At the GFN1-xTB (tight binding) level, Ge2Si (P3m1) (+1.5% uniaxial strain along [11-20], other dimensions held) shows a calculated smallest direct gap of 0.216 eV.
At the DFT (PBEsol) level, InAlGa2S6 (#8) (+1.5% uniaxial strain along [010], other dimensions held) shows a calculated smallest direct gap of 1.403 eV.
According to GW (G0W0 from PBEsol), rhombohedral barium titanate (-3% uniaxial strain along [0001]) has a calculated smallest direct gap of 3.849 eV. In experiments on unstrained BaTiO3 (P4mm), the smallest direct gap is 3.05 eV (298 K, optical absorption).
According to DFT (PBE), BaSrZr2O6 (#38) (+4.5% shear strain between [010] and [001]) has a calculated smallest direct gap of 3.753 eV.
According to GLLB-SC, ZrSiC2 (#8) (-3% uniaxial strain along [001]) has a calculated smallest direct gap of 0.511 eV.
According to PBE0@PBE, WSTe (Pm) (+1% biaxial strain in the (001) plane) has a calculated smallest direct gap of 1.700 eV.
At the TPSS level, Ag2PbGeTe4 (#40) (-1.6% biaxial strain in the (001) plane) shows a calculated smallest direct gap of 0.476 eV.
At the PW91 level, Hf3TiO8 (#21) shows a calculated smallest direct gap of 3.095 eV.
According to HSE06 hybrid DFT, Li2SbBiO6 (#146) has a calculated smallest direct gap of 3.325 eV.
According to DFT (PBEsol), Pb2ZrHfO6 (#123) has a calculated smallest direct gap of 2.237 eV.
At the PBEsol0 level, Cu2ZnSiSe4 (I-42m) shows a calculated smallest direct gap of 2.300 eV. As measured, Cu2ZnSiSe4 (wurtz-stannite, Pmn21) has a smallest direct gap of 2.35 eV (300 K).
According to HSE06@PBE, KLaSn2O6 (P4/mmm) (+2% biaxial strain in the (001) plane) has a calculated smallest direct gap of 3.410 eV.